Crystal & Space group & System & Theory & Remark & A_iso(²⁹Si) [MHz] & Silicon-29 dipolar hyperfine coupling constant (A∥ − A_iso)/2 [MHz] \\
\hline
diamond cubic Si & Fd-3m & Bi on Si's site next to Te on Si's site, charge 0, spin 1/2, about C3v symmetry, nucleus: Si with 3 Si at 2.33 to 2.34 Å and 1 Te at 2.58 Å, with the most spin, mean of 3 alike & r²SCAN on HSE06 geometries & probably depends on the cell's size; the isotropic part lacks core polarization & -18.4 & -10.4 \\
α-quartz silicon(IV) oxide & P3221 & complex formed by S replacing O and Hf replacing Si, charge -1, spin 1/2, about C1 symmetry, nucleus: Si with 4 O at 1.60 to 1.62 Å, 4.89 Å from the atom with the most spin & DD-PBE0 on HSE06 geometries & this charge is never the stable one; the isotropic part lacks core polarization & -34.3 & -1.71 \\
4H-carborundum & - & Re replacing Si, 4H polytype, charge +1, spin 1, on the quasi-cubic site of Si, about C3v symmetry, nucleus: Si with 4 C at 1.87 to 1.91 Å, 3.09 Å from the atom with the most spin, mean of 3 alike & DD-PBE0 on HSE06 geometries & the isotropic part lacks core polarization & -28.6 & -2.30 \\
zinc-blende SiGe & F-43m & Sn on Ge's site next to a vacancy of Si, an ordered alloy, charge +1, spin 1/2, about Cs symmetry, nucleus: Si with 4 Ge at 2.39 to 2.40 Å, 2.4 Å from the atom with the most spin, mean of 2 alike & DFT-HSE06 & sensitive to the k-mesh; the isotropic part lacks core polarization & -5.36 & -4.29 \\